We ran B3LYP-D4/C-PCM with 12 explicit outer waters on the triply charged cation [Ir(NH$_2$OH)(H$_2$O)$_5$]³⁺ in water (octahedral, singlet, ligand bound by 1 amine N, protonated at O on N; ligand, in any protonation state: hydroxylamine) and found that its Ir–N(ligand amine) distance (mean) is 2.052 Å, its mean Ir–O(H2O) bond length is 2.074 Å, its number of H-bonds donated to outer-shell waters is 12 and its n$_{HB}$ accepted from outer-shell waters is 3.